Task: estimate the HSEsol result for a (11-20)-oriented surface of Zn2Cd3S2Se3 in R3m (4.1 Å slab).
Answer: valence band maximum below the vacuum level 6.54 eV

Task: estimate the HSE06+D3 result for a freestanding sheet of H3CdSI3 in P1 (1L).
Answer: computed E_g 3.89 eV

Task: estimate the HSE06 result for Ta-site Cd (3-fold site) in AlTa3C2 in P63/mmc (1 out of 24) (remark: doubtful: it includes the strain energy of another functional's geometry).
Answer: substitutional energy 3.99 eV

Task: estimate the r²SCAN result for Zn-site Al in MnZn2PN4 in Fmm2 (1 out of 8).
Answer: cell parameter a 6.360 Å, unit-cell edge length b 6.358 Å, c-axis lattice parameter 8.453 Å, avg. dopant–NN distance (4 neighbors) 1.892 Å and change in average atomic volume 0.046 %

Task: estimate the r²SCAN result for CdCsCl2Br in C2/m.
Answer: cell parameter a 15.27 Å, unit-cell edge length b 10.55 Å and c-axis lattice parameter 12.23 Å

Task: estimate the HISS result for a (11-20)-oriented surface of CdScCsBr6 in P312 (7.0 Å slab).
Answer: computed direct gap E_g,dir 5.197 eV

Task: estimate the PET-OMAD-S (machine-learned potential) result for the (001) surface of BeP2 in P21/c (3.4 Å film).
Answer: surface energy σ 0.92 J/m²

Task: estimate the HSE06 result for neutral B at an interstitial site in Cu6Pt5 in P1 (33-site supercell).
Answer: density of states within about 0.4 eV of the Fermi energy 0.344 states/eV per atom

Task: estimate the PET-OMAD-S (machine-learned potential) result for Ca4GeTe3Se2 in P1.
Answer: E_f -1.44 eV per atom

Task: estimate the r²SCAN result for MgZn7S4Se4 in P3m1.
Answer: computed widest band gap in the vicinity of the Fermi level 2.108 eV and computed ε(lowest unoccupied) − ε(highest occupied) 2.108 eV

Task: estimate the r²SCAN result for Mg2LaAg in F-43m.
Answer: density of states within about 0.4 eV of the Fermi energy 0.574 states/eV per atom

Q: What does r²SCAN give for Br-site I (site 1 of 2) in MnPbNa2Br6 in R3 (1 out of 18)?
A: The net spin magnetic moment per cell is 15 μB and the largest local spin magnetic moment μ_spin is 4.613 μB.

Task: estimate the HSE06 result for Sn-site Bi in SnPb5S5Se in P3m1 (1 out of 4).
Answer: computed widest band gap in the vicinity of the Fermi level 0.553 eV and computed ε(lowest unoccupied) − ε(highest occupied) 0.000 eV

Q: What does HSE06 give for a (100)-oriented surface of Pb5S3SeTe in Imm2 (4.3 Å slab)?
A: The valence band maximum below the vacuum level is 4.49 eV.

Task: estimate the r2SCAN-L result for a (100)-oriented surface of Ni7HfAs2 in I4/mmm (7.4 Å slab) (remark: doubtful: it includes the strain energy of another functional's geometry).
Answer: surface energy σ 1.58 J/m²

Task: estimate the mBEEF result for a neutral Se vacancy (4-fold site) in In2Se5 in I4/m (28-site supercell).
Answer: net spin magnetic moment per cell 1.999 μB and largest local spin magnetic moment μ_spin 0.269 μB

Task: estimate the r²SCAN result for Nb-site Ti in RuNbZrC in P-6m2 (1 out of 8).
Answer: substitutional energy -0.49 eV

Q: What does HISS give for a (110)-oriented film of PtLa (~13 Å thick, outermost La replaced by Sc)?
A: The computed E_g is 0.00 eV.

Task: estimate the r2SCAN+SOC result for neutral Pd on the Pt site in Pd3Pt3Rh in R-3 (28-atom host supercell, chemical potentials taken from the elemental phases) (remark: doubtful: it includes the strain energy of another functional's geometry).
Answer: ΔE_f 0.06 eV

Q: What does r²SCAN give for Nb3TaIn4O16 in C2?
A: The density ρ is 6.682 g/cc, the average nearest-neighbour interatomic distance is 1.958 Å, the cell parameter a is 9.687 Å, the unit-cell edge length b is 11.60 Å, the c-axis lattice parameter is 7.082 Å and the conventional-cell β is 132.8 degrees.

Q: What does PBEsol+DMFT give for Cu substituting for Ta (3-fold site) in Ba5Ta4O15 in P-3m1 (1 in 4)?
A: The maximum PM-phase persistent d-shell moment is 0.000 μB and the largest instantaneous d-shell magnetic moment is 0.908 μB.

Q: What does HSEsol give for a (110)-oriented surface of AgAuZrHf in P4mm (4.9 Å slab) (remark: doubtful: it includes the strain energy of another functional's geometry)?
A: The surface energy σ is 1.74 J/m².

Q: What does r2SCAN+D3(BJ)-ATM give for the (001) surface of Hf2CN in I41/amd (9.1 Å film)?
A: The surface energy σ is 1.95 J/m².

Q: What does PBEsol give for the (100) surface of Zr8Au in I4/mmm (14.3 Å film)?
A: The surface energy σ is 1.91 J/m².

Q: What does r²SCAN give for a neutral N vacancy (next to 1 Al, 4 Sc and 1 Y) in AlSc4Y3N8 in P2 (32-site supercell)?
A: The computed widest band gap in the vicinity of the Fermi level is 0.386 eV and the computed ε(lowest unoccupied) − ε(highest occupied) is 0.000 eV.

Task: estimate the HSE06 result for a (11-20)-oriented surface of TiSrSb2 in R-3m (4.1 Å slab).
Answer: computed direct gap E_g,dir 1.424 eV

Task: estimate the PBEsol result for a neutral Rb interstitial in CaRb2Cl2I2 in I4/mmm (35-site supercell).
Answer: computed widest band gap in the vicinity of the Fermi level 3.992 eV and computed ε(lowest unoccupied) − ε(highest occupied) 0.000 eV

Task: estimate the PBEsol result for a (100)-oriented surface of Bi2Mg4N in I4/mmm (10.9 Å slab).
Answer: electron work function 4.11 eV

Q: What does HLE16 give for a neutral Sn-on-Sb antisite in Cd2Sn2As3Sb in C2 (32-atom cell) (remark: doubtful)?
A: The net spin magnetic moment per cell is 1.007 μB.

Task: estimate the r²SCAN result for Ra4Mg4Sb3PH4 in P3m1.
Answer: electron band mass 0.40 m_e

Task: estimate the HISS result for a sheet of 2H-NbTe2 in P63/mmc (3 layers).
Answer: density of states within about 0.2 eV of the Fermi energy 0.776 states/eV per atom

Task: estimate the r²SCAN result for the (110) surface of VWGe4 in C2/m (9.1 Å film).
Answer: average nearest-neighbour interatomic distance 2.607 Å, separation of the film's two opposite outermost atomic planes 8.106 Å and shortest interatomic distance 2.560 Å